First-principles data

Compound, Symmetry, Theory, N(E) within ~0.2 eV of EF [states/eV per atom], Spin polarization around the Fermi energy [%], Maximum local spin moment [μB], measured
manganese iron arsenide MnFeAs, #189, AM05, 0.596, -38.02, 2.969, "MnFeAs (tetragonal, P4/nmm): ordered moment 3.6 μB (for Mn, 290 K)"